Simulation summary

Task: estimate the HSE06 on r2SCAN+rVV10 geometries result for wurtzite GaN with Zn on 16.7% of the cation sites and Hf on 16.7% of the cation sites ((0001) film at +2% biaxial strain, one quasi-random Ga32Zn8Hf8N48 cell, uniform polarization reversal through the layered hexagonal structure).
Answer: calculated band-gap energy (at the transition state) 2.47 eV

Q: What does LAK on r2SCAN geometries give for an In atom (bonded to 5 O at 2.12 to 2.18 Å) in amorphous ternary oxide containing indium and zinc in a mole ratio of 1 to 5 (defect-free quenched configuration #3) (remark: such values missed their lab check, which had only other elements; a learned potential made the glass; the sign means little, as η is near 1)?
A: The ¹¹⁵In NQCC (C_Q) is 141 MHz.

Q: What does DD-PBE0 on HSE06 geometries give for Ta on Al's site in wurtzite AlN (P63mc) (charge -1, spin 3/2, about Cs symmetry, nucleus: N with 3 Al at 1.82 to 1.86 Å and 1 Ta at 2.08 Å, 2.08 Å from the atom with the most spin, mean of 2 alike) (remark: sensitive to the k-mesh)?
A: The isotropic part of the nitrogen-14 hyperfine tensor is 2.26 MHz, the dipolar hyperfine coupling T of ¹⁴N (A∥ = A_iso + 2T) is -0.98 MHz and the Voronoi atomic spin population ρ is 0.145 electrons.

Task: estimate the DD-PBE0 on HSE06 geometries result for the complex formed by the K interstitial and Zr at the Si position (K_i–Zr_Si) in alpha-quartz SiO2 (charge 0, spin 1/2, about C1 symmetry, nucleus: Si with 4 O at 1.58 to 1.63 Å, 3.23 Å from the atom with the most spin) (remark: this charge is never the stable one; the isotropic part lacks core polarization).
Answer: isotropic hyperfine interaction with the ²⁹Si nucleus -3.64 MHz and axial spin-dipolar term b of the ²⁹Si A-tensor (A∥ = a_iso + 2b) -0.56 MHz